Calculations on the tetragonal Ir$_2$Mg$_2$Si(100) surface [P4/mbm] (9.1 Å thick) with HSE yield a work function of 4.00 eV.
Calculations on monoclinic Sr$_3$Ba$_3$S$_2$Te$_2$Se$_2$ [P2/m] with r²SCAN yield a transverse speed of sound in a polycrystal of 2.301 km/s and an elastic Debye temperature of 232.0 K.
Calculations on Ru5Rh3Pt2 [P3m1] with r²SCAN yield a formation energy of 0.01 eV/atom.
With GGA-PBEsol, we obtain for monoclinic Nb$_2$La$_2$CaBa$_3$O$_{12}$ [Pm] a formation energy of -3.12 eV/atom.